First-principles data

Crystal; Space group; Case; Theory; Remark; Result
clean TiN(100); -; ordered monolayer of the carboxylic acid C11H5F17O2 (R-COOH → RCOO* + ½ H2, R = 1H,1H,2H,2H-perfluorodecyl), 2.8 molecules per nm², 1 per cell; optB88-vdW on rev-vdW-DF2 geometries; "this kind of calculation missed its lab check; such changes were mostly too negative; noisy by about 0.05 eV"; change in work function on coating 0.90 eV
4H-silicon carbide; -; Au(Si) center, on the hexagonal site of Si, net spin 2 μB at charge -1 and 1 μB at charge -2; HISS; -; "mass-weighted displacement ΔQ between the charge states (-1/-2) 1.21 amu^½ Å; largest displacement of an atom between the charge states (-1/-2) 0.07 Å"
polar orthorhombic (Pca21) Hf0.5Zr0.5O2 with N on 3.12% of the anion sites and compensating vacancies on 1.56% of the O sites; -; stress-free, one quasi-random Hf16Zr16O61N2 cell; HSE06; not checked against measurements; "lattice constant a 5.251 Å; lattice constant b 5.048 Å; lattice constant c 5.089 Å"
the gas-phase dissociative ionization e⁻ + CrOF2 → CrOF + F⁺ + 2 e⁻; -; -; r2SCAN-D4//ωB97X-D3(BJ); not checked against measurements; thermochemical threshold energy at 0 K 22.66 eV
a-InGaZnO₄; -; O atom (neighbours Ga at 1.83 Å (which has 4 O), In at 2.11 Å (6 O), In at 2.18 Å (6 O), In at 2.27 Å (6 O)), defect-free, quenched sample 5; r²SCAN; "not checked against measurements; a learned potential made the glass"; initial-state O 1s binding-energy shift (relative to its element's mean in the defect-free film) 0.20 eV
BN (boron nitride); F4̄3m; cleavage on the (110) plane; r²SCAN; "this method missed its lab check; leaves out plastic flow and lattice trapping"; "Griffith mode-I fracture toughness (lowest over the crack front's directions) 2.25 MPa m^0.5; Griffith mode-I fracture toughness (highest over the crack front's directions) 2.37 MPa m^0.5"
HfCl₄ on InP(100)-(2×2) whose top layer is P dimers, each capped by one H; -; coverage 0.72 per nm², intact; ωB97M-V//r2SCAN+rVV10; not checked against measurements; adsorption energy (negative if bound) -1.38 eV
gaseous dichlorodioxotungsten (WO2Cl2); -; W atom (bonded to 2 O and 2 Cl), isolated molecule; r2SCAN ΔSCF on r2SCAN+rVV10 geometries; "its lab check passed, but lacked some of these elements; its calibration, in a metal, may not carry over; less sure for a transition metal in a compound"; core-level W 4f7/2 binding energy (from the vacuum level, calibrated to one measured line) 42.32 eV
Si at the Σ7 (321)[-111] symmetric tilt grain boundary in fcc Rh; -; substituting for Rh, 1.23 solute atoms per nm²; PBEsol + Landauer transport; "the same calculation in r2SCAN missed its lab check on pure metals' clean boundaries; may not be converged"; "specific resistance added to the clean boundary's -0.011 fΩ m²; specific resistance 0.496 fΩ m²; mean electron reflection probability 53.2 %; Landauer conductance per area 1.073 ×10¹⁵ S/m²"
bare Ge(100) slab with p(2×2) dimer buckling; -; C atom (bonded to H, O and 2 C) of intact adsorbed iPrOH, coverage 0.78 per nm²; PBEsol ΔSCF on r2SCAN+rVV10 geometries; less sure, as electrons probably drifted into a level that the hole pulls down; core-level C 1s binding energy (from the vacuum level of the adsorbate-free surface, calibrated to one measured line) 291.63 eV
reaction Pt(MeCp)(CH3)3(g) + 2 SiH3Cl(g) → PtSi(s) + cyclo[C(CH2)CHCHCHCH](g) + SiCl2(g) + 3/2 C2H4(g) + 5 H2(g); -; -; RPBE//rev-vdW-DF2; this method missed its lab check, putting depositions too far uphill; "electronic reaction energy 1.33 eV; reaction free energy with each gas at 1 bar (200 °C) -2.53 eV; reaction free energy with each gas at 1 bar (300 °C) -3.20 eV; reaction free energy with each gas at 1 bar (400 °C) -3.88 eV"
bare Ru(0001); -; "reaction [C6H15O3Si]* + Hf(OtBu)4 → OtBu* + [C6H15O3Si]Hf(OtBu)3* (Hf(OtBu)4 = tetrakis(tert-butoxo)hafnium) at a full inhibitor layer of trimethoxy(propyl)silane (bound by Si(nPr)(OMe)3 → SiC6H15O3* + ½ H2; 1.9 per nm²), 1.57 nm² cell"; optB88-vdW//r2SCAN+rVV10; "not checked against measurements; a structure isn't fully relaxed; from a constrained structure, not a true saddle"; "transition-state energy (relative to the separated reactants) 1.71 eV; activation barrier (from the adsorbed state) 3.04 eV"
H2O2 adsorbed on Cu(111); -; -; rev-vdW-DF2; this method missed its lab check on binding energies; "harmonic free energy of adsorption at 10 Pa (200 °C) 0.68 eV; harmonic free energy of adsorption at 10 Pa (300 °C) 0.90 eV; harmonic free energy of adsorption at 10 Pa (400 °C) 1.10 eV"
gaseous MoO2; -; -; ωB97M-V//ωB97X-D3(BJ); the singlet is spin-contaminated, so the true gap may be twice this; energy of the singlet relative to the triplet 23.1 kJ/mol
SiO₂ glass of ordinary density modelled by the bond-switching method; -; one CH4 molecule, at one cell's lowest site, centred 3.34 Å from the nearest atom of the undisturbed glass, closest contact H to O 2.93 Å; r2SCAN+rVV10; "not checked against measurements; the glass is a bond-switching model"; "solution energy (from the free gas, negative if bound) -0.30 eV; zero-point correction to the solution energy 0.03 eV"
a rearranged form of amorphous Si3N4 with NH2 and NH, after adsorbing 5.2 HCl per nm²; -; 1.16 nm² cell; HSE06//r2SCAN+rVV10; "a rebuilt layer, which a real surface needn't reach; one patch of a glass that a learned potential made"; shift of the vacuum level from the unmodified surface (against the potential deep in the slab) 0.69 eV
gaseous Ga(CH2SiMe3)Cl2⁻; -; doublet, anion of: dichloro(trimethylsilylmethyl)gallium; ωB97X-D3(BJ); -; zero-point energy 3.813 eV
Mo₂RuB₂; Pnnm; r2SCAN structure, axes c < a < b; LAK; -; "product ρλ of resistivity and mean free path (constant mean free path, along a) 20.4 ×10⁻¹⁶ Ω m²; product ρλ of resistivity and mean free path (constant mean free path, along b) 11.1 ×10⁻¹⁶ Ω m²; product ρλ of resistivity and mean free path (constant mean free path, along c) 8.75 ×10⁻¹⁶ Ω m²; product ρλ of resistivity and mean free path (constant mean free path, from the conductivity's mean over directions) 11.8 ×10⁻¹⁶ Ω m²"
SnO₂ (rutile); -; stress-free, space group P42/mnm, the ideal rutile cell's axes a ≤ b; GGA-PBEsol; "the same calculation in PBEsol on the r2SCAN+rVV10 structure missed its lab check; the gap is narrow, which makes responses unsure"; "optical permittivity along a 4.56; optical permittivity along b 4.56; optical permittivity along c 4.90"
clean Si(001)-2×1 with +3.0% in-plane biaxial strain; -; "reaction Sb (second layer) + Si (top layer) → Sb (top layer) + Si (second layer) (direct exchange between the top two layers; the two bonded atoms swap places directly, with no adatom or vacancy to help), 2.51 nm² cell"; transition-state theory on rev-vdW-DF2//r2SCAN+rVV10; "not checked against measurements; a bare dimer is flat rather than buckled in some state; its electronic state is in doubt; on this stretched face a flat dimer may be lower"; "log10 of the rate constant of crossing the barrier in s⁻¹ (400 °C) 7.0; log10 of the rate constant of crossing the barrier in s⁻¹ (600 °C) 8.4; log10 of the rate constant of crossing the barrier in s⁻¹ (800 °C) 9.2; log10 of the rate constant of crossing the barrier in s⁻¹ (1000 °C) 9.8"
wurtzite Ga₀.₇₅Sc₀.₂₅N with 8.33% Lu on the cation sublattice; -; stress-free, one quasi-random Ga32Sc12Lu4N48 cell, single domain; LDA; not checked against measurements; "piezoelectric constant e33 2.00 C/m²; piezoelectric constant e31 -0.59 C/m²; piezoelectric constant e15 -0.28 C/m²; piezoelectric constant e31,f of a clamped film -1.72 C/m²"
Si₄O₅N₂ film on the Si(001) substrate; -; "N atom (bonded to 4 Si at 1.79 to 2.02 Å; 5.9 Å from the defect's centre; 1.7 Å into the amorphous Si4O5N2 from the interface) at a Si vacancy (charge 0; 1.8 Å into the Si from the interface) in a stack"; HSE06 ΔSCF; "atoms' shifts narrowly missed their lab check; one small model of the interface; atoms move off their sites; not converged with the cell's size"; core-level N 1s binding-energy shift (relative to the same atom without the defect) 1.67 eV
CH3CC adsorbed on Mo(111); -; -; rev-vdW-DF2; -; "shortest bond from adsorbate C to surface Mo 2.14 Å; longest C-C bond length within the adsorbate 1.53 Å; longest C-H bond length within the adsorbate 1.14 Å"
hydroxylated monoclinic HfO2(-111), with 2.3 terminal OH and 2.3 bridging OH per nm²; -; "F atom (in ClF, which has no bond to the surface; bonded to Cl; accepting an H bond from O) of reacted ClF3 (split into ClF2 (on Hf) and F (on Hf)), coverage 0.76 per nm²"; r2SCAN on r2SCAN+rVV10 geometries; other products may be lower; Bader charge of F (ground state) -0.47 e
free-standing InSe monolayer with Sb at the Se site; -; -; rev-vdW-DF2; "a lower bound, as the guest's own compounds aren't counted; not checked against measurements"; "formation energy when neutral (In-rich, with Sb from solid Sb) 1.13 eV; formation energy when neutral (Se-rich, with Sb from solid Sb) 2.02 eV"
amorphous indium gallium zinc oxide with an atomic ratio of In:Ga:Zn = 1:2:1; -; "In atom (with a share of the trapped electrons; neighbours O at 2.22, 2.23 and 2.45 Å; nearest metal Ga at 2.95 Å; 2.9 Å from the defect) at interstitial H (charge -1; as a hydroxyl; nearest metals Ga at 2.3 Å, In at 2.5 Å, Ga at 2.6 Å, In at 2.8 Å and Ga at 2.9 Å)"; LAK ΔSCF on r2SCAN geometries; "not checked against measurements; a learned potential made the glass; it may ionize in a larger cell; metals trap two of the electrons, and in HSE06 such forms are almost never as stable as charge +1; includes a lasting rearrangement of the glass; without the cell's charged background, about 0.2 eV higher per unit of positive charge"; core-level In 3d binding-energy shift (relative to its element's mean in the defect-free film) -0.90 eV
[MoO₃(C₂H₅O₂)]⁻ anion in water; -; "tetrahedral, singlet, ligand bound by 1 alcohol O, protonated at alcohol O; ligand, in any protonation state: ethylene glycol"; ωB97M-V/SMD//B3LYP-D4 with no outer waters; -; "intrinsic atomic orbital charge on Mo 1.86 e; intrinsic atomic orbital charge on the ethylene glycol ligand -0.43 e; mean intrinsic atomic orbital charge per oxo ligand -0.81 e; intrinsic atomic orbital charge on the most positive H 0.381 e"
TiSi₂ (titanium disilicide); Cmcm; randomly placed interstitial O atoms, 12.1 per 100 lattice sites; GGA-PBEsol; a cell changed shape, which a film might not allow; "density 3.96 g/cm³; volume change from the perfect crystal with as many sites (uncertain by 0.5 points or more) 10.1 %"
wurtzite Zn₀.₆₇Mg₀.₃₃O doped with Ce (2.08% of cation sites), charge-compensated by cation vacancies (2.08% of cation sites); -; stress-free, one quasi-random Zn30Mg16CeO48 cell; r2SCAN+rVV10; -; "effective coordination number of Zn 4.0; mean bond length of Zn 1.971 Å; effective coordination number of Mg 4.0; mean bond length of Mg 1.960 Å; effective coordination number of Ce 4.3; mean bond length of Ce 2.200 Å"
gas-phase dissociative ionization e⁻ + AlMe2(NH2) → AlMe2⁺ + NH2 + 2 e⁻; -; -; ωB97M-V//ωB97X-D3(BJ); not checked against measurements; thermochemical threshold energy at 0 K 10.76 eV
bare NiAl(110); -; Mo atom (bonded to 6 F, and to Ni of the surface) of intact adsorbed MoF6, coverage 1.08 per nm²; r2SCAN+rVV10; partly dissociated, with a bond stretched by over 18%; "shortest bond length Mo-F 1.85 Å; longest bond length Mo-F 2.21 Å; bond length Mo-Ni (to the surface) 2.46 Å; height above the adsorbate-free surface's top heavy atom 2.2 Å"
diamond cubic silicon; -; Au(Si)-In(Si) pair, charge -2; r²SCAN; "such values missed their lab check; one k-point can split like atoms by about 0.3 eV; the frozen core may make Si's shifts 10 to 20% too large"; "initial-state Si 2p binding-energy shift from the perfect crystal (mean over 3 atoms 4.6 Å from the defect's centre) -0.51 eV; initial-state Si 2p binding-energy shift from the perfect crystal (mean over 3 atoms 5.1 Å from the defect's centre) -0.36 eV"